[r²SCAN+rVV10] triclinic C₄H₆ON₂S₂ in P1̄: band-gap shift per unit pressure = -59.7 meV/GPa, theoretical dE_g/d ln V = 0.63 eV, theoretical logarithmic volume derivative of the minimum direct bandgap = 0.63 eV, hydrostatic bulk modulus = 10.6 GPa
[DFT-r2SCAN] HfZnPN in R-3m: band-gap shift per unit pressure = 14.0 meV/GPa, theoretical dE_g/d ln V = -1.86 eV, theoretical logarithmic volume derivative of the minimum direct bandgap = -1.67 eV, hydrostatic bulk modulus = 133 GPa